DFT results

r2SCAN meta-GGA predicts that Cl segregated at the Σ3 (112)[1-10] symmetric tilt grain boundary in fcc Ir (replacing Ir at the most open boundary site, coverage of one solute atom per 0.72 nm²) (remark: this method missed its lab check) has an energy change on moving the solute from a substitutional site in bulk Ir to the segregation site of -1.72 eV.
RPBE predicts that phosphorus at the coincidence-lattice interface of iridium (111) with the nitrogen-terminated (111) face of TiN (area per solute 1.02 nm², supercell with 16:13 surface cells, rotation angle 13.9°, in-plane strains in TiN of 0.8% and 0.8%) (remark: not checked against measurements; an idealized interface, with no sites tried inside the TiN) has a lowest segregation energy, referenced to a substitutional site in bulk Ir (negative values favour segregation) of -2.44 eV.